Calculated properties

Crystal	Case	Theory	Remark	Result
Ru substituting for W at the (112)[1-10] symmetric tilt grain boundary in C11b WSi2	one solute atom per 0.82 nm²	DFT-PBEsol	not checked against measurements	minimum segregation energy over all sites, relative to a substitutional site in bulk WSi₂ (negative if bound) -0.41 eV
arsenic on Si sites in the tetragonal WSi₂(110) / Ta-terminated WC-type TaN(0001) coincidence interface	substituting on the most open Si site, one solute atom per 0.71 nm², matched at 4:9 surface cells, rotated by 0.2°, TaN strained by 3.1% and 2.3%	DFT-r2SCAN	not checked against measurements; an idealized interface, with no sites tried inside the TaN	ΔE_seg from a substitutional site in bulk WSi₂ (negative = attractive) -0.19 eV
Cl on the Si site at the coincidence interface between tetragonal WSi₂(110) and Ti-terminated TiN(111)	one solute atom per 0.71 nm², matched at 4:9 surface cells, rotated by 0.2°, TiN strained by 1.2% and 0.4%	RPBE	not checked against measurements; an idealized interface, with no sites tried inside the TiN	minimum segregation energy over all sites, relative to a substitutional site in bulk WSi₂ (negative if bound) -1.52 eV